Calculated properties

According to r2SCAN+rVV10, C14H14N4S2 (P21/c) has a S-site Vzz of -19.3 ×10²¹ V/m², a ηQ(S) of 0.87, a magnitude of the S quadrupole coupling constant of 32.4 MHz and a highest S NQR frequency of 18.1 MHz.
According to r2SCAN+U, monoclinic ScNiF5 (C2/c) has a Ni-site Vzz of 3.55 ×10²¹ V/m², a ηQ(Ni) of 0.52, a magnitude of the Ni quadrupole coupling constant of 13.9 MHz, a highest Ni NQR frequency of 7.25 MHz, a Sc-site Vzz of -5.58 ×10²¹ V/m² and a ηQ(Sc) of 0.63.
At the r2SCAN+U level, Li2MnV(PO4)2F2 (P-1) shows a P-site Vzz of 0.82 ×10²¹ V/m², a ηQ(P) of 0.59, a F-site Vzz of 6.33 ×10²¹ V/m² and a ηQ(F) of 0.51.
At the DFT (r2SCAN) level, rhombohedral AmRb6O6 (R-3) shows a Rb-site Vzz of -11.5 ×10²¹ V/m², a ηQ(Rb) of 0.76, a magnitude of the Rb quadrupole coupling constant of 37.1 MHz, a highest Rb NQR frequency of 20.3 MHz, an O-site Vzz of 5.85 ×10²¹ V/m² and a ηQ(O) of 0.30.
According to r2SCAN+rVV10, Au2In2Se3S (C2) has an In-site Vzz of 9.07 ×10²¹ V/m², a ηQ(In) of 0.83, a magnitude of the In quadrupole coupling constant of 169 MHz, a highest In NQR frequency of 26.6 MHz, a S-site Vzz of -5.49 ×10²¹ V/m² and a ηQ(S) of 0.46.
According to DFT (r2SCAN), CmAsO3 (P21/m) has an As-site Vzz of -26.9 ×10²¹ V/m², a ηQ(As) of 0.12, a magnitude of the As quadrupole coupling constant of 202 MHz and a highest As NQR frequency of 101 MHz.
According to r2SCAN+U+rVV10, monoclinic VMnI4 (P2/m) has a Mn-site Vzz of -0.135 ×10²¹ V/m², a ηQ(Mn) of 0.94, a magnitude of the Mn quadrupole coupling constant of 1.07 MHz, a highest Mn NQR frequency of 0.287 MHz, a V-site Vzz of 0.197 ×10²¹ V/m² and a ηQ(V) of 0.98.
At the r2SCAN+rVV10 level, hexagonal Zr2At3Br3 (P-62m) shows a Zr-site Vzz of -11.8 ×10²¹ V/m², a ηQ(Zr) of 0.00, a magnitude of the Zr quadrupole coupling constant of 50.3 MHz, a highest Zr NQR frequency of 15.1 MHz, an At-site Vzz of 39.7 ×10²¹ V/m² and a ηQ(At) of 0.94.